When the reaction [C6H5N]H* + HfCl4 → [C6H5N]HfCl3* + HCl at a full inhibitor layer of aniline (bound by aniline → C6H6N* + H*; 1.4 per nm²), less one molecule per cell, on dehydrated amorphous SiO2 with 1.4 free OH groups per nm² and strained, exposed Si atoms (A = 1.45 nm², P = 10 Pa) is calculated with transition-state theory on optB88-vdW//r2SCAN+rVV10 (remark: not checked against measurements; an unconfirmed saddle; one patch of a glass that a learned potential made; the slab has a lower form; with estimated vibrations), the lg(r_net / s⁻¹) per site, competing pathways excluded, T = 150 °C is -7.6, the lg(r_net / s⁻¹) per site, competing pathways excluded, T = 250 °C is -4.7 and the lg(r_net / s⁻¹) per site, competing pathways excluded, T = 350 °C is -4.0.